Simulation summary

With r2SCAN+rVV10, we obtain for KCuSe (P63/mmc) a net magnetic moment of 0.00 μB/atom.
Calculations on Zn3RuS8 (R-3) with DFT-r2SCAN yield a net magnetic moment of 0.00 μB/atom.
Calculations on Ca$_2$PdPt$_2$ (Immm) with DFT-PBEsol yield a net magnetic moment of 0.00 μB/atom.
With DFT-r2SCAN, we obtain for Li$_2$CuH (R$\bar{3}$m) a net magnetic moment of 0.00 μB/atom.
Calculations on ZnSnPo$_2$ (P3m1) with r2SCAN+rVV10 yield a net magnetic moment of 0.00 μB/atom.
With DFT-r2SCAN, we obtain for Li$_2$AgBr$_3$ (P$\bar{3}$m1) a net magnetic moment of 0.00 μB/atom.
Calculations on GeAsP (Pmc21) with optB86b-vdW yield a net magnetic moment of 0.00 μB/atom.
With HSE06+D3, we obtain for HgIn2Se4 (I-4) a net magnetic moment of 0.00 μB/atom.
Calculations on enargite-type Cu$_3$PS$_4$ with DFT-HSE06 yield a net magnetic moment of 0.00 μB/atom.
Calculations on In$_4$SnTeI$_4$ (I4) with r2SCAN+rVV10 yield a net magnetic moment of 0.00 μB/atom.
With r2SCAN+rVV10, we obtain for Na$_2$PdH$_4$ (I4/mmm) a net magnetic moment of 0.00 μB/atom.
Calculations on LaNiGe3 (I4mm) with DFT-r2SCAN yield a net magnetic moment of 0.00 μB/atom.
With DFT-r2SCAN, we obtain for NaScF$_4$ (Cc) a net magnetic moment of 0.00 μB/atom.
With DFT-r2SCAN, we obtain for Li$_3$TbTl$_4$ (Im$\bar{3}$m) (remark: 4f moments left out) a net magnetic moment of 0.00 μB/atom.
With DFT-r2SCAN, we obtain for Li$_3$ZnMoO$_5$ (P$\bar{1}$) a net magnetic moment of 0.00 μB/atom.
In experiments on ZnO (P63mc), the saturation moment per atom is 0.0045 μB (298 K, defect-induced magnetism, 480 nm thick film, maximum versus thickness; bulk is diamagnetic, SQUID magnetometry). Calculations on rock-salt ZnO (Fm-3m) with r2SCAN+U yield a net magnetic moment of 0.00 μB/atom.
Calculations on LuPd$_2$Sb (Fm$\bar{3}$m) with DFT-r2SCAN yield a net magnetic moment of 0.00 μB/atom.
Calculations on Ba$_5$Te$_4$I$_6$ (P4/n) with r2SCAN+rVV10 yield a net magnetic moment of 0.00 μB/atom.
Calculations on Pt2CuAg (P-3m1) with DFT-PBEsol yield a net magnetic moment of 0.00 μB/atom.
Calculations on PdBe$_{12}$ (I4/mmm) with DFT-r2SCAN yield a net magnetic moment of 0.00 μB/atom.
With DFT-r2SCAN, we obtain for KIr$_2$B$_2$ (I4/mmm) a net magnetic moment of 0.00 μB/atom.
Calculations on Sr3Mn4Hg2P6 (C2/m) with r2SCAN+rVV10 yield a net magnetic moment of 0.00 μB/atom.
Calculations on TiCuHg$_2$ (F$\bar{4}$3m) with DFT-r2SCAN yield a net magnetic moment of 0.00 μB/atom.
With r2SCAN+rVV10, we obtain for CsGeBr$_3$ (P4mm) a net magnetic moment of 0.00 μB/atom.